Computed values

At the PBEsol+SOC level, MgMn2Sc3 (space group P4/mmm) (lattice parameters set to MgSc3Ru2 values) shows a magnetic moment per atom of 0.5 μ_B/atom.
At the LDA+U level, AgInMnTe3 (space group P1) shows a magnetic moment per atom of 0.0 μ_B/atom.